Simulation summary

1. Cs₂Sn₂Te₃ (space group I2₁3): r²SCAN volume per atom 56.8 Å3/atom